{"compound": "Zn₃MgO₄", "space_group": "Pmm2, #25", "system": "+1.6% uniaxial strain along [100], other dimensions held", "method": "rigid-ion Morse (force field)", "energy relative to the unstrained cell [meV/atom]": 1.969, "uniaxial stress, positive in tension [GPa]": 3.322}
{"compound": "Sn₄S₂SeTe", "space_group": "C2/m, #12", "system": "+1% biaxial strain in the (100) plane, other dimensions held", "method": "DFT (PBEsol)", "energy relative to the unstrained cell [meV/atom]": 1.599, "mean in-plane stress, positive in tension [GPa]": 1.187}
{"compound": "ZnSe", "system": "-1.5% biaxial strain in the (001) plane", "method": "r2SCAN meta-GGA", "energy relative to the unstrained cell [meV/atom]": 3.094, "mean in-plane stress, positive in tension [GPa]": -1.305}
{"compound": "InYF₆", "space_group": "P4/mmm, #123", "system": "+1.5% biaxial strain in the (110) plane, other dimensions held", "method": "r2SCAN meta-GGA", "energy relative to the unstrained cell [meV/atom]": 5.183, "mean in-plane stress, positive in tension [GPa]": 2.732}
{"compound": "W3MoO12", "space_group": "P4/mmm", "system": "+1.12% shear strain between [100] and [001]", "method": "DFT (PBEsol)", "energy relative to the unstrained cell [meV/atom]": 0.360, "shear stress [GPa]": 0.758}
{"compound": "Au5Sn", "space_group": "R32", "system": "+0.75% biaxial strain in the (0001) plane", "method": "DFT (PBEsol)", "remark": "doubtful: the k-mesh, or the interpolation on it, may be too coarse", "energy relative to the unstrained cell [meV/atom]": 1.135, "mean in-plane stress, positive in tension [GPa]": 1.210}
{"compound": "NaAlH4", "space_group": "I41/a", "system": "-4.5% biaxial strain in the (001) plane, other dimensions held", "method": "DFT (PBE)", "energy relative to the unstrained cell [meV/atom]": 9.519, "mean in-plane stress, positive in tension [GPa]": -3.048}
{"compound": "Ti₂CN", "space_group": "Pmm2, #25", "system": "+2.4% biaxial strain in the (100) plane", "method": "PET-OMat-S (machine-learned potential)", "energy relative to the unstrained cell [meV/atom]": 15.81, "mean in-plane stress, positive in tension [GPa]": 9.494}
{"compound": "GaAl5As6", "space_group": "Cm", "system": "+2% uniaxial strain along [100]", "method": "PET-OMAD-S (machine-learned potential)", "energy relative to the unstrained cell [meV/atom]": 2.681, "uniaxial stress, positive in tension [GPa]": 1.902}
{"compound": "GaInPAs", "space_group": "R3m, #160", "system": "+1.5% biaxial strain in the (0001) plane", "method": "PET-MAD-S 1.6 (machine-learned potential)", "energy relative to the unstrained cell [meV/atom]": 4.362, "mean in-plane stress, positive in tension [GPa]": 1.878}
{"compound": "TaNbP2", "space_group": "Pc", "system": "+3% biaxial strain in the (001) plane, other dimensions held", "method": "DFT (PBEsol)", "energy relative to the unstrained cell [meV/atom]": 42.25, "mean in-plane stress, positive in tension [GPa]": 13.87}
{"compound": "B20 CoSi", "system": "+1% biaxial strain in the (001) plane, other dimensions held", "method": "PET-OMat-S (machine-learned potential)", "energy relative to the unstrained cell [meV/atom]": 3.320, "mean in-plane stress, positive in tension [GPa]": 4.761}